single K atom on freestanding monolayer 1H-WS2 with a V_W defect was studied in RPBE on r2SCAN+rVV10 geometries (remark: not checked against measurements), where its penetration barrier through the sheet from the landing site equals 3.25 eV.

An O atom (of a hydroxyl; neighbours Zn at 2.03 Å (which has 4 O), Zn at 2.09 Å (4 O), In at 2.15 Å (5 O); H at 0.980 Å; 0.98 Å from the defect) at interstitial H (charge +1; as a hydroxyl; nearest metals Zn at 2.4 Å, In at 2.5 Å, Zn at 2.8 Å, Zn at 2.9 Å and Ga at 3.2 Å) in InGaZnO4 (amorphous, low density, 4.75 g/cm³) was studied in HSE06 ΔSCF on r2SCAN geometries (remark: a learned potential made the glass; includes a lasting rearrangement of the glass; without the cell's charged background, about 0.2 eV higher per unit of positive charge), where its O 1s binding energy relative to the average for oxygen in the defect-free film equals 1.39 eV.

Within ωB97M(2)//PBE0-D3(BJ), the gas-phase reaction CF2Cl2 → CF2Cl + Cl is found to have a bond dissociation enthalpy at 298 K of 339.8 kJ/mol.

Within collision-limit rate theory on ωB97M-V//ωB97X-D3(BJ), the gas-phase ligand exchange CuCl + Al(N(CH3)2)3 → Cu(N(CH3)2) + Al(N(CH3)2)2Cl (remark: not checked against measurements; no saddle was found, and the real rate may be far lower; the pair may be trapped as a complex) is found to have an upper limit to log₁₀ k at 100 °C (high-pressure limit, k in cm³ molecule⁻¹ s⁻¹) of -17.7, an upper limit to log₁₀ k at 200 °C (high-pressure limit, k in cm³ molecule⁻¹ s⁻¹) of -15.5, an upper limit to log₁₀ k at 300 °C (high-pressure limit, k in cm³ molecule⁻¹ s⁻¹) of -14.1 and an upper limit to log₁₀ k at 400 °C (high-pressure limit, k in cm³ molecule⁻¹ s⁻¹) of -13.0.

Zn on Ga's site in beta-Ga2O3 (C2/m) (in its lowest form at each charge) was studied in HSE06 (remark: the supercell may bias an open shell's anisotropy; its two charges lie on unlike sites or axes; a charge isn't stable at this strain; not checked against measurements), where its (0/-1) charge transition level above the VBM at +2% biaxial strain in the (001) plane equals 0.835 eV.

The reaction [CHO2]* + Ru(tmm)(CO)3 → [CHO2]Ru(tmm)(CO)2* + CO (Ru(tmm)(CO)3 = tricarbonyl(trimethylenemethane)ruthenium) at a full inhibitor layer of HCOOH (bound by HCOOH → CHO2* + ½ H2; 7.6 per nm²), less one molecule per cell, on clean Ru(0001) (1.57 nm² cell, gas at 10 Pa) was studied in transition-state theory on optB88-vdW//r2SCAN+rVV10 (remark: not checked against measurements; from a constrained structure, not a true saddle; with estimated vibrations), where its common logarithm of the forward reaction rate coefficient (per second, from the adsorbed state) at 250 °C equals -12.0.

Within r2SCAN+rVV10, the reaction O-H* + O-SiH2I* → (O)2SiH2* + HI (later ligand exchange; following O-H* + SiH2I2 → O-SiH2I* + HI; the grafted Si is bonded to one O of the surface) on amorphous SiO2 surface with an OH density of 4.1 nm⁻² (1.45 nm² cell) (remark: one patch of a glass that a learned potential made) is found to have a QTAIM (Bader) charge of the reacting Si atom at the transition state of 2.90 e and a QTAIM (Bader) charge of the reacting I atom at the transition state of -0.59 e.

A surface Mo atom (bonded to 10 Mo, and to 2 C of the adsorbate; 0.1 Å above the adsorbate-free surface's top heavy atom) beside reacted tricarbonyl(2,3-dimethylbutadiene)ruthenium (split into C8H10O2Ru (on Mo) and CO (on Mo)) on clean Mo(110) (coverage 0.89 per nm²) was studied in RPBE ΔSCF on r2SCAN+rVV10 geometries (remark: its lab check passed, but had no case like this; other products may be lower), where its Mo 3d5/2 core-level binding energy relative to EF (calibrated against one experimental peak) equals 227.65 eV and its XPS chemical shift of Mo 3d5/2 from the substrate component equals -0.24 eV.

Within rev-vdW-DF2, the band of the bend of GeH bonded to three Si (2 modes per cell) at the reacting site after the step AsH3(g) → AsH2* + H* (at neighbouring atoms of two dimers in one row (bare Ge and bare Ge)) on clean Si(001)-(2×1) surface (2.4 nm² cell) (remark: not checked against measurements; the product may have lower forms) is found to have an IIR per cell (E ⊥ surface) of 0.0 km/mol.

An In atom (with a share of the trapped electrons; neighbours O at 2.16, 2.20, 2.27 and 2.33 Å; nearest metal In at 2.85 Å; 4.42 Å from the defect) at interstitial H (charge -1; as a hydroxyl; nearest metals In at 2.2 Å, In at 2.4 Å, In at 2.5 Å, In at 3.0 Å and In at 3.4 Å) in In2O3 in the amorphous state was studied in r2SCAN ΔSCF (remark: not checked against measurements; a learned potential made the glass; it may ionize in a larger cell; metals trap two of the electrons, and in HSE06 such forms are almost never as stable as charge +1; without the cell's charged background, about 0.2 eV higher per unit of positive charge), where its In 3d binding energy relative to the average for indium in the defect-free film equals -0.40 eV.

An ordered monolayer of the phosphonic acid C8H19O3P (R-PO(OH)2 → RPO3* + H2, R = octyl) on clean Co(0001) (4.76 molecules per nm², 1 per cell) was studied in rev-vdW-DF2 (remark: this kind of calculation missed its lab check; such tilts were far too large), where its off-normal tilt of the molecular chains equals 38 °.

Within HSE06 on r2SCAN+rVV10 geometries, aluminum-doped tetragonal ZrO2 (space group P42/nmc) with Al on 6.25% of its cation sites and compensating vacancies on 1.56% of its O sites (clamped to the polar phase's (111) plane at -1% biaxial strain, in its own lowest orientation, one quasi-random Zr30Al2O63 cell) (remark: not checked against measurements; the polar phase is strongly distorted) is found to have a top of the occupied states relative to that of the polar orthorhombic Pca2_1 film, anion-aligned of -0.14 eV and a conduction band edge relative to that of the polar Pca21 film, with levels aligned at the anions of 0.07 eV.

Within r2SCAN+rVV10, polar o-Hf0.5Zr0.5O2 with 3.12% of the cations replaced by Mg and 1.56% of the O sites left vacant as compensation ((111) film at -2% biaxial strain, one quasi-random Zr16Hf15MgO63 cell) is found to have a volume per cation site of 32.80 Å³, a mean polar displacement of the anions from their fluorite sites of 0.283 Å and a σin-plane, mean (+ tensile, − compressive) of -7.8 GPa.

Within B3LYP-D4/C-PCM with no outer waters, aqueous-phase [Au(C2H8N2)(H2O)2]3+ (square planar, singlet, ligand bound by 2 amine N; ligand, in any protonation state: ethylenediamine) is found to have a bond length r(O-H) at the H bearing the most positive charge of 0.979 Å, a zero-point energy (ZPE) of 444.9 kJ/mol and a coordination number of gold of 4.

Within r2SCAN with HSE06 band edges, an interstitial phosphorus atom in cubic perovskite SrTiO3 (remark: a lower state may be missing; a further charge may be stable) is found to have a lowest stable charge state of -1 e.

The reaction PhSH → SPh* + H* (by S-H scission; PhSH = benzenethiol) on clean Cu(111) (0.88 nm² cell) was studied in r2SCAN+rVV10, where its partial charge of the reacting Cu atom at the transition state from Bader analysis equals 0.12 e, its partial charge of the reacting S atom at the transition state from Bader analysis equals -0.12 e and its partial charge of the reacting H atom at the transition state from Bader analysis equals -0.03 e.

an extra Ca atom in amorphous SiO2 (charge +1, mean over cells' lowest sites) was studied in r2SCAN (remark: a learned potential made the glass), where its QTAIM charge of Ca equals 1.54 e and its total spin moment M_tot equals 1 Bohr magnetons.

the gas-phase DEA pathway of SiH3(NiPr2) with SiH3⁻ as the ionic fragment and NiPr2 as the neutral fragment was studied in CCSD(T)//ωB97X-D3(BJ) (remark: not checked against measurements), where its thermochemical reaction threshold ΔE(0 K) equals 2.38 eV.

An interstitial hydrogen atom adjacent to aluminum at the hafnium position in m-HfO2 (net spin 1 μB at charge +1 and 0 μB at charge 0) was studied in HISS (remark: the same atoms are lower as another defect; such values missed their lab check), where its Franck–Condon relaxation energy in charge state +1 after a vertical transition from charge state 0 equals 1.28 eV, its electron–phonon coupling strength (Huang–Rhys factor) in charge state +1, from the geometry of charge state 0 equals 38, its ħω_eff, charge state q = +1, along the +1/0 configuration coordinate equals 29 meV, its Franck–Condon relaxation energy in charge state 0 after a vertical transition from charge state +1 equals 1.42 eV, its electron–phonon coupling strength (Huang–Rhys factor) in charge state 0, from the geometry of charge state +1 equals 39 and its ħω_eff, charge state q = 0, along the +1/0 configuration coordinate equals 32 meV.

Within RPBE//rev-vdW-DF2, PdP2 (C2/c) (remark: not checked against measurements; counts from a falsely ferromagnetic state of an element) is found to have a harmonic formation enthalpy at 298 K relative to solid Pd and black P of -0.451 eV/atom.

Within ωB97M-V/SMD//B3LYP-D4, the aqueous cleavage of the Si-Si bond of SiH3-SiH3 (a cluster model of silicon) by HF with H3O⁺ (3 further explicit waters, etchant at 1 mol/L, its parts already together, direct path with no adduct) (remark: this method missed its lab check) is found to have an Eel(reactant complex) − Eel(separated reactants) of -14.0 kJ/mol, an electronic energy of the transition state relative to the separated reactants (Si-F forms, Si-Si breaks and 3 H transfers) of 78.8 kJ/mol and an electronic energy of the exit-channel complex relative to the separated-reactant asymptote of -109.1 kJ/mol.

the reaction MoHF2⁺(g) → MoHF⁺(g) + F(g) was studied in ωB97M-V//ωB97X-D3(BJ) (remark: not checked against measurements), where its 0 K dissociation energy equals 4.79 eV.

the aqueous cleavage of the Si-O bond of Si(OH)2-O in the ring Si(OH)2O(Si(OH)2O) (a cluster model of strained SiO2) by H3PO4 (3 further explicit waters, etchant at 1 mol/L, associative path) was studied in ωB97M-V/SMD//B3LYP-D4 (remark: this method missed its lab check), where its gas-phase electronic contribution to the activation free energy at 25 °C equals -146.7 kJ/mol, its implicit solvation contribution to the free energy barrier at 25 °C equals 96.4 kJ/mol, its zero-point energy contribution to the Gibbs free energy of activation at 25 °C equals 5.4 kJ/mol, its thermal enthalpy contribution to the Gibbs free energy of activation at 25 °C equals -7.0 kJ/mol and its entropy term (-TΔS) of the free energy barrier at 25 °C equals 71.6 kJ/mol.

the scission of the Si-N bond of Si(NH2)2F-NHSiH3 (a Si3N4 model cluster) by OH⁻ in aqueous solution (3 further explicit waters, etchant at 1 mol/L, associative path) was studied in PBE0-D3(BJ)/SMD//B3LYP-D4 (remark: this method missed its lab check), where its product-complex free energy at 25 °C, referenced to the free reactants equals -25.6 kJ/mol.

Within r2SCAN ΔSCF on r2SCAN+rVV10 geometries, a surface Al atom (bonded to 6 Ni and 2 Al, and to O of the adsorbate; 0.4 Å above the adsorbate-free surface's top heavy atom) beside intact adsorbed SiMe3(OMe) on pristine NiAl(110) (coverage 1.08 per nm²) (remark: its lab check passed, but had no case like this) is found to have a XPS chemical shift of Al 2p3/2 from the substrate component of 0.45 eV, a ΔBE_initial(Al 2p3/2) vs. substrate peak of 0.63 eV and a final-state contribution to the Al 2p3/2 core-level shift relative to the substrate peak of -0.18 eV.

the gas-phase reaction Ir(EtCp)(CO)2 → Ir(CO)2 + EtCp was studied in r2SCAN-D4//PBE0-D3(BJ) (remark: not checked against measurements; spin-orbit coupling is treated only roughly), where its bond dissociation enthalpy at 298 K equals 381.3 kJ/mol.

Within r2SCAN, a peroxide O-O dimer (self-trapped holes, defect charge +2) in amorphous In-Zn-O (1:1 In:Zn) (on atoms within a few Å of an O site at the top of the valence band, originally bonded to Zn at 1.97 Å, Zn at 2.05 Å, In at 2.15 Å, In at 2.19 Å, Fermi level at the conduction band minimum, against the perfect film) (remark: a learned potential made the glass; not checked against measurements, and a related check on crystals missed; one site in one model; includes a lasting rearrangement of the glass) is found to have a charged-state formation energy (q = +2) of 1.80 eV.

the reactant complex of the gas-phase protolysis NbBr5 + HCOOH → Nb(HCOO)Br4 + HBr (singlet) was studied in PBE0-D3(BJ)//ωB97X-D3(BJ) (remark: not checked against measurements), where its H_rel (298 K, separated reactants as zero) equals -68.8 kJ/mol.

Within r2SCAN + a Boltzmann size-effect model, Pt2Al3 (P-3m1) ((0001) top surface, current in that plane and perpendicular to [11-20], single crystal with fully diffuse surfaces) (remark: not checked against measurements; its bulk resistivity comes from a calculation that missed its lab check) is found to have a thin-film resistivity at 295 K and 5 nm thickness of 14.8 micro-ohm cm, a thin-film resistivity at 295 K and 10 nm thickness of 10.3 micro-ohm cm and a thin-film resistivity at 295 K and 20 nm thickness of 7.75 micro-ohm cm.

gaseous Hf(NMe2)2(OEt) (name: bis(dimethylamido)(ethoxo)hafnium) was studied in binary-encounter-Bethe (BEB) theory on Hartree-Fock orbitals with an ωB97M-V threshold (remark: not checked against measurements; Hartree-Fock's electronic state may differ from DFT's), where its total electron-impact ionization cross section at 50 eV equals 25.4 Å², its total electron-impact ionization cross section at 70 eV equals 27.0 Å², its total electron-impact ionization cross section at 100 eV equals 26.4 Å², its total electron-impact ionization cross section at 200 eV equals 21.1 Å², its total electron-impact ionization cross section at 500 eV equals 12.4 Å² and its total electron-impact ionization cross section at 1000 eV equals 7.56 Å².

the gas-phase ligand exchange NbI5 + BH3 → NbHI4 + BH2I was studied in collision-limit rate theory on ωB97M-V//ωB97X-D3(BJ) (remark: not checked against measurements; no saddle was found, and the real rate may be far lower; one step's saddle wasn't found in DFT), where its upper limit to log₁₀ k at 100 °C (high-pressure limit, k in cm³ molecule⁻¹ s⁻¹) equals -9.2, its upper limit to log₁₀ k at 200 °C (high-pressure limit, k in cm³ molecule⁻¹ s⁻¹) equals -9.2, its upper limit to log₁₀ k at 300 °C (high-pressure limit, k in cm³ molecule⁻¹ s⁻¹) equals -9.1 and its upper limit to log₁₀ k at 400 °C (high-pressure limit, k in cm³ molecule⁻¹ s⁻¹) equals -9.1.

Within transition-state theory on r2SCAN+rVV10, the reaction O-[C6H11]* + MoO2Cl2 → O-MoO2Cl* + [C6H11]Cl at a full inhibitor layer of 3-hexyne (bound by hexyne + H* → C6H11*; 2.7 per nm²), less one molecule per cell, on native oxide of molybdenum, modeled as amorphous MoO3 with 4.1 OH per nm² (1.46 nm² cell, gas at 10 Pa) (remark: not checked against measurements; an unconfirmed saddle; one patch of a glass that a learned potential made; with estimated vibrations) is found to have a log10 of the net rate per site in s⁻¹ at 250 °C, ignoring competing reactions of -13.9, a log10 of the net rate per site in s⁻¹ at 400 °C, ignoring competing reactions of -11.0 and a log10 of the net rate per site in s⁻¹ at 550 °C, ignoring competing reactions of -9.2.